Simulation summary

## luzonite Ga3AlAs4 in P-43m, C on Ga's site, an ordered alloy
DD-RSH-CAM results
distance from the C atom to its nearest neighbour, As (charge +1): 2.09 Å
displacement of the C atom from the lattice site (charge +1): 0.02 Å
distance from the C atom to its nearest neighbour, As (charge 0): 2.13 Å
displacement of the C atom from the lattice site (charge 0): 0.01 Å
distance from the C atom to its nearest neighbour, As (charge -1): 1.98 Å
displacement of the C atom from the lattice site (charge -1): 1.10 Å